1. rhombohedral Mn$_{2}$NF (R-3m), substitutional Cl on the F site, 1 out of 7: r2SCAN+rVV10 (remark: not the ground state) D(E) averaged from about 0.4 eV below to about 0.4 eV above E$_{F}$ 0.361 states/eV per atom, spin polarisation of the electronic states near the Fermi level -3.57 %, total spin moment per cell 65.43 μB, maximum local spin moment 4.022 μB
2. rhombohedral SnGeSb$_{2}$ (R3m), substitutional Se on the Sb site (next to 1 Ge and 3 Sn), 25% Se doping: GGA-PBEsol D(E) averaged from about 0.4 eV below to about 0.4 eV above E$_{F}$ 0.376 states/eV per atom
3. Hf2NbTi2C5 (Imm2): GGA-PBE D(E) averaged from about 0.4 eV below to about 0.4 eV above E$_{F}$ 0.221 states/eV per atom
4. rhombohedral SnSiGe$_{2}$ (R3m): LAK D(E) averaged from about 0.4 eV below to about 0.4 eV above E$_{F}$ 0.035 states/eV per atom
5. PdAs2 (I4/mmm): PBE+D3(BJ) D(E) averaged from about 0.4 eV below to about 0.4 eV above E$_{F}$ 0.409 states/eV per atom
6. trigonal HfNbAlC (P-3m1), substitutional Ga on the Al site, 1 out of 8: GGA-PBE D(E) averaged from about 0.4 eV below to about 0.4 eV above E$_{F}$ 0.347 states/eV per atom
7. monoclinic PtPdTe$_{2}$S$_{2}$ (Pm), substitutional Br on the Te site (3-fold site), 1 out of 8: PBE+D3(BJ) D(E) averaged from about 0.4 eV below to about 0.4 eV above E$_{F}$ 0.336 states/eV per atom
8. trigonal ScHfZr$_{3}$AlN$_{2}$ (P3m1): GGA-PBE D(E) averaged from about 0.4 eV below to about 0.4 eV above E$_{F}$ 0.651 states/eV per atom
9. PTaC$_{2}$, substitutional Sb on the P site (4-fold site) in a sheet, 1 out of 8: optB88-vdW D(E) averaged from about 0.4 eV below to about 0.4 eV above E$_{F}$ 0.276 states/eV per atom
10. GeSi7 (R3), Sb substituting for Ge, 1 in 4: GGA-PBEsol D(E) averaged from about 0.4 eV below to about 0.4 eV above E$_{F}$ 0.188 states/eV per atom
11. tetragonal AlNbCo$_{6}$ (P4/mmm), neutral Al-site vacancy, 32-atom supercell: BLYP D(E) averaged from about 0.4 eV below to about 0.4 eV above E$_{F}$ 1.219 states/eV per atom, spin polarisation of the electronic states near the Fermi level -48.14 %, total spin moment per cell 22.09 μB, maximum local spin moment 1.427 μB
12. alpha-elemental tin (Fd-3m), neutral Sn vacancy, 32-atom supercell: r²SCAN D(E) averaged from about 0.4 eV below to about 0.4 eV above E$_{F}$ 0.303 states/eV per atom
13. PdSe2 (Pa-3), neutral Pd vacancy, 24-atom cell: DFT-LDA D(E) averaged from about 0.4 eV below to about 0.4 eV above E$_{F}$ 0.548 states/eV per atom
14. Cs2CrS2 (Ibam), Br substituting for S, 12.5% Br: GGA-PBE D(E) averaged from about 0.4 eV below to about 0.4 eV above E$_{F}$ 0.341 states/eV per atom, spin polarisation of the electronic states near the Fermi level 99.05 %, total spin moment per cell 17 μB, maximum local spin moment 4.052 μB
15. bcc Fe (Im-3m): r2SCAN+rVV10 D(E) averaged from about 0.4 eV below to about 0.4 eV above E$_{F}$ 0.716 states/eV per atom, spin polarisation of the electronic states near the Fermi level -56.51 %, maximum local spin moment 2.665 μB [experiment: ordered moment 2.2 μB (bcc, for Fe, 0 K, neutron diffraction)]
16. tetragonal HfTiN$_{2}$ (P4/mmm), neutral interstitial H atom, 32-atom supercell: GGA-PBEsol D(E) averaged from about 0.4 eV below to about 0.4 eV above E$_{F}$ 0.392 states/eV per atom
17. cubic TaNb$_{3}$ (Fm-3m): r²SCAN D(E) averaged from about 0.4 eV below to about 0.4 eV above E$_{F}$ 1.338 states/eV per atom, mixing energy relative to Nb and Ta in the Im-3m structure 4.797 meV/atom
18. monoclinic TiIrSi$_{2}$ (P2$_{1}$/m), neutral Ir-site vacancy, 32-atom supercell: GGA-PBEsol D(E) averaged from about 0.4 eV below to about 0.4 eV above E$_{F}$ 0.514 states/eV per atom
19. trigonal Pd$_{2}$Te$_{2}$SeS (P3m1), substitutional I on the Se site (site 2 of 2), 1 out of 6: r2SCAN+rVV10 D(E) averaged from about 0.4 eV below to about 0.4 eV above E$_{F}$ 0.430 states/eV per atom
20. cubic elemental ruthenium (Fm-3m), neutral interstitial H atom, 27-atom supercell: r²SCAN D(E) averaged from about 0.4 eV below to about 0.4 eV above E$_{F}$ 0.952 states/eV per atom
21. CaGaN (P4/nmm): GGA-PBE D(E) averaged from about 0.4 eV below to about 0.4 eV above E$_{F}$ 0.164 states/eV per atom
22. rhombohedral ZrNb$_{3}$C$_{4}$ (R-3m), substitutional P on the C site (next to 6 Nb), 1 out of 16: GGA-PBEsol D(E) averaged from about 0.4 eV below to about 0.4 eV above E$_{F}$ 0.309 states/eV per atom
23. GaAlNAs (Pmm2): AM05 D(E) averaged from about 0.4 eV below to about 0.4 eV above E$_{F}$ 0.159 states/eV per atom
24. orthorhombic PtSi (Pnma): r²SCAN D(E) averaged from about 0.4 eV below to about 0.4 eV above E$_{F}$ 0.236 states/eV per atom
25. B2 nickel monoaluminide (Pm-3m), substitutional Li on the Al site, 1 out of 16: GGA-PBE D(E) averaged from about 0.4 eV below to about 0.4 eV above E$_{F}$ 0.463 states/eV per atom
26. monoclinic IrPt$_{3}$Ge$_{2}$Si$_{2}$ (Pm): GGA-PBE D(E) averaged from about 0.4 eV below to about 0.4 eV above E$_{F}$ 0.266 states/eV per atom
27. trigonal SnPtSe$_{4}$ (P-3m1): SCAN D(E) averaged from about 0.4 eV below to about 0.4 eV above E$_{F}$ 0.161 states/eV per atom
28. MoP (P3m1), neutral P vacancy, 36-atom cell: DFT-LDA D(E) averaged from about 0.4 eV below to about 0.4 eV above E$_{F}$ 0.521 states/eV per atom
29. Pt2CuAl (P4/mmm), Pb substituting for Al, 1 in 8: GGA-PBE D(E) averaged from about 0.4 eV below to about 0.4 eV above E$_{F}$ 0.208 states/eV per atom
30. monoclinic TaMo$_{3}$S$_{6}$Se$_{2}$ (Pm), neutral interstitial Mo, 24-atom supercell: r2SCAN+D3(BJ)-ATM+SOC (remark: doubtful: the cells may differ in a second way, such as a distortion that only some of them made, so their differences needn't come from the stated change) D(E) averaged from about 0.4 eV below to about 0.4 eV above E$_{F}$ 0.201 states/eV per atom
31. CuAl2-type Ta$_{2}$Ni, substitutional Co on the Ni site, 25% Co doping: GGA-PBE D(E) averaged from about 0.4 eV below to about 0.4 eV above E$_{F}$ 0.929 states/eV per atom
32. monoclinic Ta$_{3}$CN$_{2}$ (Cm): GGA-PBE D(E) averaged from about 0.4 eV below to about 0.4 eV above E$_{F}$ 0.223 states/eV per atom